Simulation summary

| crystal | symmetry | system | lab value | functional | remark | result |
|---|---|---|---|---|---|---|
| clean (0001) surface of ruthenium | - | bis(ethylcyclopentadienyl)ruthenium adsorbed on a full inhibitor layer of acetic acid (bound by AcOH → C2H3O2* + ½ H2; 7.6 per nm²), less one molecule per cell,, A = 1.57 nm² per cell | - | rev-vdW-DF2//r²SCAN+rVV10 | not checked against measurements | molecular adsorption energy (negative if bound) -0.53 eV |
| reaction H2O + GeH(OH)(SiH3)2 → H2 + Ge(OH)2(SiH3)2 in aqueous solution | - | un-ionized molecules at 1 M in pure water, without explicit solvation | - | DLPNO-CCSD(T)/CBS//B3LYP-D4 plus ωB97M-V/SMD solvation | checked against only a few measurements | Gibbs energy of reaction at 25 °C -12.3 kJ/mol |
| polar Pca2₁ phase of HfO2 with 3.12 cat.% Ba and compensating vacancies on 1.56% of O sites | - | polar-phase (001) in-plane lattice, ε_∥ = -3%, this phase in its lowest-energy epitaxial orientation, single quasirandom Hf31BaO63 supercell | - | PBEsol | not checked against measurements | shortest edge of the pseudocubic cell 4.870 Å; middle edge of the pseudocubic cell 5.091 Å; longest edge of the pseudocubic cell 5.304 Å |
| clean (110) surface of tungsten | - | triisobutylaluminium adsorbed, 1.48 nm² supercell, gas pressure 10 Pa | - | transition-state theory on rev-vdW-DF2//r²SCAN+rVV10 | this method missed its lab check on desorption | log10 of the equilibrium fractional coverage by the intact molecule, ignoring reactions (250 °C) 0.0 |
| Al substitutional at the S site of freestanding single-layer 2H-WS2 | - | - | - | HSE06 | such values missed their lab check | transition level above valence band (-1/-2) 2.69 eV; transition level below conduction band (-1/-2) -0.33 eV; transition level relative to the vacuum level (-1/-2) -3.43 eV |
| fluorinated rutile SnO2(110), with 4.7 terminal F and 4.7 bridging F per nm² | - | surface F atom (bonded to Sn; level with the surface's top heavy atom; one of 6 alike) | - | r²SCAN on r²SCAN+rVV10 geometries | - | Bader charge of F (ground state) -0.69 e; Bader charge of F (with the core hole, counting its charge) 0.04 e |
| a free-standing (0001) film of 4 cation layers cut from hexagonal (P-3m1) La2O3 | - | indexed on a 3.9 × 3.9 × 6.1 Å cell, 2×2 cell, with 5 H2O taken up on each face per 53 Å² cell | - | r²SCAN+rVV10 | not checked against measurements; the film left that phase as it relaxed, and what it became depends on the search; the phase may yet survive in DFT | change from the bulk in the spacing between cation layers 1 and 2 (counted from the surface, mean of both faces) 14.5 %; change from the bulk in the spacing between cation layers 2 and 3 (counted from the surface, mean of both faces) 1.1 % |
| substitutional I at the Mo site 3.1 Å below the Si-terminated (112) surface of tetragonal MoSi2 | - | - | - | RPBE on rescaled rev-vdW-DF2 geometries | the same calculation in rev-vdW-DF2 missed its lab check on pure metals; metastable, as a structure with a displaced host atom lies over 1 eV lower; reference state: metastable, as a structure with a displaced host atom lies lower | segregation energy (from the like site 5.0 Å deep, negative if this site is favored) -0.93 eV |
| a-In–Ga–Zn–O with cation ratio In:Ga:Zn = 2:3:1 | - | O atom (bonded to 2 In and 1 Ga; 3.61 Å from the defect) at interstitial H (charge +1; as a hydroxyl; nearest metals Ga at 2.4 Å, Ga at 2.7 Å, In at 2.7 Å, Zn at 2.8 Å and Ga at 2.9 Å) | - | r²SCAN | not checked against measurements; a learned potential made the glass; without the cell's charged background, about 0.2 eV higher per unit of positive charge; with the core hole its sign may differ | initial-state O 1s binding-energy shift (relative to its element's mean in the defect-free film) -0.45 eV; initial-state O 1s binding-energy shift (relative to the same atom without the defect) 0.22 eV |
| reaction BOCH(CH2N(CH3)2)(CH3)* → dmap* + B* on Cu(111) | - | dmap: 1-dimethylamino-2-propoxide | - | rev-vdW-DF2 | not checked against measurements | reaction energy (each species adsorbed separately) 2.03 eV |
| a-InGaZnO4 (cooling rate 3 K/ps) | - | In atom (bonded to 6 O; 2.78 Å from the defect) at interstitial H (charge +1; as a hydroxyl; nearest metals Zn at 2.3 Å, Ga at 2.4 Å, In at 2.5 Å, In at 2.8 Å and Zn at 3.0 Å) | - | r²SCAN | not checked against measurements; a learned potential made the glass; includes a lasting rearrangement of the glass; without the cell's charged background, about 0.2 eV higher per unit of positive charge; with the core hole its sign may differ | initial-state In 1s binding-energy shift (relative to its element's mean in the defect-free film) 0.15 eV; initial-state In 1s binding-energy shift (relative to the same atom without the defect) -0.08 eV |
| amorphous SiO2 with 4.1 OH per nm² | - | inhibitor layer of pivalic acid (bound by tBuCOOH + OH* → C5H9O2* + H2O), 1.45 nm² cell | - | HSE06-D3(BJ)//r²SCAN+rVV10 | r2SCAN+rVV10 missed its lab check on layers' densities and losses; one patch of a glass that a learned potential made; the slab has a lower form | reaction energy per added molecule (from 0 to 0.7 per nm²) -0.35 eV; reaction energy per added molecule (from 0.7 to 1.4 per nm²) -0.17 eV; reaction energy per added molecule (from 1.4 to 2.1 per nm²) 0.13 eV; reaction energy per added molecule (from 2.1 to 2.8 per nm²) 0.15 eV; reaction energy per added molecule (from 2.8 to 3.4 per nm²) 1.38 eV |
| C-type dysprosium oxide | - | hydrogen dopant on an oxygen site | - | HSE06 | the host's gap may be too narrow; this method missed its lab check; 4f levels left out | transition level above valence band (+1/-1) 4.83 eV; transition level below conduction band (+1/-1) 0.65 eV |
| gas-phase reaction Hf(NMe2)4 + H2O → Hf(NMe2)3(OH) + HNMe2 | - | - | - | ωB97M-V//PBE0-D3(BJ) | not checked against measurements; the reactants first form a complex; the barrier from the reactants' complex may be much higher | activation enthalpy at 298 K (one step, from separated reactants) -26.7 kJ/mol; Gibbs energy of activation at 298 K and 1 bar (one step, from separated reactants) 22 kJ/mol; Gibbs energy of activation at 500 K and 1 bar (one step, from separated reactants) 55 kJ/mol; Gibbs energy of activation at 700 K and 1 bar (one step, from separated reactants) 87 kJ/mol |
| dissociative ionization of gaseous TeOBr2 into TeBr2 + O⁺ + 2 e⁻ by electron impact | - | - | - | B2GP-PLYP-D3(BJ)//ωB97X-D3(BJ) | not checked against measurements | thermochemical threshold energy at 0 K 17.22 eV |
| the gas-phase dissociation SnCl4(NHMe2) → SnCl4 + HNMe2 | - | - | - | ωB97M-V//ωB97X-D3(BJ) | not checked against measurements | bond dissociation energy at 0 K 0.84 eV |
| non-crystalline Al2O3 with 7.2 surface OH groups per square nanometer | - | reaction [C6H5S]* + MoO2Cl2 → Cl* + [C6H5S]MoO2Cl at a full inhibitor layer of benzenethiol (bound by PhSH + OH* → C6H5S* + H2O; 2.7 per nm²), less one molecule per cell,, 1.11 nm² supercell, gas pressure 10 Pa | - | transition-state theory on optB88-vdW//r²SCAN+rVV10 | not checked against measurements; from a constrained structure, not a true saddle; one patch of a glass that a learned potential made; the slab has a lower form; the true top may be higher; with estimated vibrations | log10 of the net rate per site in s⁻¹, ignoring competing reactions (250 °C) 4.2; log10 of the net rate per site in s⁻¹, ignoring competing reactions (400 °C) 3.8; log10 of the net rate per site in s⁻¹, ignoring competing reactions (550 °C) 3.2 |
| stepped silicon (001)-(2×1) surface, rebonded SB edge structure, all other surface sites capped by H | - | reaction GeH2(g) → GeH2* (addition to dangling bonds; the Ge atom bridges the two sites) at the two atoms of the upper terrace's last dimer (bare Si and bare Si), A = 4.73 nm² per surface cell | - | RPBE//r²SCAN+rVV10 | not checked against measurements | reaction energy (from the separated reactants to the product) -2.51 eV |
| MgHg2 | I4/mmm | - | a = 3.838, c = 8.799 Å (MoSi2 type) | PBEsol | - | lattice constant a 3.806 Å; lattice constant c 8.739 Å |
| pristine (111) facet of Ag | - | ordered monolayer of the thiol C2H6S (R-SH → RS* + ½ H2, R = ethyl), Γ = 4.63 molecules nm⁻², 1/cell | - | rev-vdW-DF2 | this kind of calculation missed its lab check; without the metal adatoms that real thiolates bind; such changes were mostly too negative | change in work function on coating -0.69 eV |
| an isolated pair of neutral Ni and Cd atoms | - | lowest electronic state found, relative to the separate atoms | - | scalar-relativistic PBE0 | not checked against measurements | interaction energy (2.2 Å apart) -0.151 eV; interaction energy (2.4 Å apart) -0.539 eV |
| OH on the (100)-(2×1) face of diamond with one H per dimer atom | - | coverage 0.99 per nm², reacted: OH2 (with H from the surface, unbound) | - | HSE06-D3//r²SCAN+rVV10 | not checked against measurements | reactive adsorption energy from the gas (negative if exothermic) -0.95 eV |
| (Mg, Ta) co-doped layered hexagonal AlN with 25% Mg and 12.5% Ta on the cation sites, layers held flat | - | epitaxially strained to the (0001) plane of the wurtzite phase at 0% biaxial strain, single Al30Mg12Ta6N48 SQS | - | r²SCAN+rVV10 | - | mean Bader charge of Al 2.52 e; mean Bader charge of Ta 2.52 e; mean Bader charge of Mg 1.70 e; mean Bader charge of N -2.31 e |
| gas-phase reaction TiCp(OMe)3 + HF → TiF(OMe)3 + CpH | - | - | - | PBE0-D3(BJ) | - | magnitude of the transition state's imaginary frequency 822 cm-1; F-H distance in the transition state (breaking bond) 1.182 Å; Ti-C distance in the transition state (breaking bond) 3.535 Å; C-H distance in the transition state (forming bond) 1.380 Å; Ti-F distance in the transition state (forming bond) 2.037 Å |